r²SCAN with half a core hole run on amorphous InGaZnO4 (a-InGaZnO4), O atom (of a hydroxyl; neighbours Zn at 2.04 Å (which has 5 O), Ga at 2.17 Å (6 O), In at 2.32 Å (6 O); H at 0.986 Å; 0.99 Å from the defect) at interstitial H (charge +1; as a hydroxyl; nearest metals Zn at 2.2 Å, In at 2.6 Å, Ga at 2.7 Å, In at 2.8 Å and Ga at 2.9 Å) (remark: such values missed their lab check; a learned potential made the glass) finished: shift of the onset of the O K-edge absorption (relative to the same atom without the defect) = 1.49 eV, shift of the centroid of the O K-edge absorption (relative to the same atom without the defect) = 0.97 eV